Calculated properties

At the DFT-PBEsol level, the Sc$_2$AlNbO$_7$(010) surface [Cm] (4.4 Å thick film) shows a surface energy per unit area of 1.4 J/m2.
At the hybrid DFT (HSE06) level, the (11-20) surface of HgGa4P4Se [R3m] (3.9 Å film) shows a surface energy per unit area of 0.4 J/m2.
According to SevenNet-0 (machine-learned potential), the Sc$_2$NiAl$_4$Si$_2$(101) surface [I4/mmm] (7.8 Å thick film) has a surface energy per unit area of 1.2 J/m2.
At the DFT-PBEsol level, a (010) slab of sanguite (KCuCl$_3$) [P2$_1$/c] (13.7 Å thick film) (remark: not the ground state) shows a surface energy per unit area of 0.2 J/m2.